DFT results

| Formula | Symmetry | Case | Theory | Volume [Å³/atom] |
|---|---|---|---|---|
| Hg3ZnSTe3 | R3m | +2.4% biaxial strain in the (11-20) plane | DFT-r2SCAN | 31.9 |
| CaPtSi | P4/nmm | - | SCAN | 20.1 |
| Mg2Pb2SnS5 | R3m | at 4 GPa | DFT-HSE06 | 21.3 |
| PdAg2F6 | P-31m | - | PET-MAD-S 1.6 (machine-learned potential) | 14.2 |
| Sn4GeSe5 | I4 | - | DFT (LDA) | 24.9 |
| Al2GaScN4 | P-42m | - | r2SCAN+rVV10 | 11.6 |
| Cd3SeSTe | C2221 | - | r2SCAN+D4 | 29.3 |
| InAg2Mg | Fm-3m | - | AM05 | 18.5 |
| InGa3Ge4O14 | R-3m | - | DFT-HSE06 | 9.7 |
| Cu2Pt3Ba | P6/mmm | - | DFT (LDA) | 17.2 |
| SrCaMo2O8 | I-4 | - | r2SCAN-L | 13.8 |
| InSbO3 | R3m | at 4.5 GPa | DFT-PBEsol | 14.9 |